{"compound": "K2NaGaAs2", "space_group": "Ibam", "method": "PBEsol", "remark": "doubtful", "static dielectric constant ε0": 13.7}
{"compound": "Ca3GeAs", "space_group": "Pm-3m", "method": "SevenNet-0 (machine-learned potential)", "average volume per atom [Å³/atom]": 33.6}